| Crystal | Space group | System | measured | Method | Result |
|---|---|---|---|---|---|
| body-centered cubic molybdenum | - | - | longitudinal speed of sound 6300 m/s (typical value), transverse speed of sound 3350 m/s (bcc), Debye temperature 375 K (average value) | EAM (force field) | polycrystalline longitudinal sound velocity 6.465 km s⁻¹; transverse sound velocity vt of the polycrystalline aggregate 3.483 km s⁻¹; Debye characteristic temperature from elastic data 463.0 K |
| Co₂AsTe₂ | - | two-dimensional structure, two layers, parallel, Te over Te | - | r2SCAN+D3(BJ) | vacuum work function 4.72 eV |
| La2Lu2SiGeO | I4mm | 1 + 1 superlattice | - | HSE12s | D(E) averaged from about 0.4 eV below to about 0.4 eV above EF 0.621 states/eV per atom |
| TiCrMn | I4mm, no. 107 | - | - | PET-OMat-S (machine-learned potential) | C44 96.34 GPa; ω_max(Γ) of the simulation cell 335.9 1/cm; polycrystalline Poisson's ratio ν (Hill average) 0.279; polycrystalline longitudinal sound velocity 6.721 km s⁻¹; transverse sound velocity vt of the polycrystalline aggregate 3.720 km s⁻¹; Debye characteristic temperature from elastic data 529.2 K |
| cubic lanthanum aluminate | - | - | LaAlO3 (perovskite, R-3c): formation enthalpy -1801.6 kJ/mol (298 K) | DFT-PBEsol | formation energy per atom -3.45 eV per atom |
| Mg₂LaSmCu₄ | P6̄m2, no. 187 | 1 + 1 superlattice | - | SevenNet-0 (machine-learned potential) | formation energy per atom -0.21 eV per atom |
| NaCuMnTeSe | P3m1, no. 156 | 2 + 2 superlattice | - | DFT-PBEsol | V/N 22.4 A^3/atom |
| TaMo₃ | Immm, no. 71 | - | - | PET-OMAD-S (machine-learned potential) | V/N 15.8 A^3/atom |
| Hf₂Zr₂CN₂ | P2, no. 3 | 2 + 2 superlattice | - | PET-MAD-S 1.6 (machine-learned potential) | Hill-averaged shear modulus GH 137.8 GPa; Young's modulus E in the Hill approximation 330.7 GPa; polycrystalline Poisson's ratio ν (Hill average) 0.200; polycrystalline longitudinal sound velocity 6.088 km s⁻¹; transverse sound velocity vt of the polycrystalline aggregate 3.730 km s⁻¹; Debye characteristic temperature from elastic data 510.2 K |
| Sn₃SSeTe | Imm2, no. 44 | - | - | SG4 | V/N 26.6 A^3/atom |
| Hf₂CrCd | P4/mmm, no. 123 | - | - | DFT-PBEsol | Debye characteristic temperature from elastic data 249.1 K |
| ZrNi₂SiGe | P4/mmm, no. 123 | 2 + 2 superlattice | - | DFT-PBEsol | formation energy per atom -0.77 eV per atom |
| VCoSiGe | P2₁/m, no. 11 | 2 + 2 superlattice | - | PET-OMat-S (machine-learned potential) | bulk modulus 154 GPa |
| LaSc₂Si | Cmcm, no. 63 | - | - | PET-MAD-S 1.6 (machine-learned potential) | Debye characteristic temperature from elastic data 288.0 K |
| Rb₂Pt₃Se₂S₂ | Fmm2, no. 42 | 1 + 1 superlattice | - | DFT-PBEsol | V/N 25.7 A^3/atom |
| AgCuZrS₃ | Cmcm, no. 63 | - | - | DFT-r2SCAN | V/N 18.6 A^3/atom |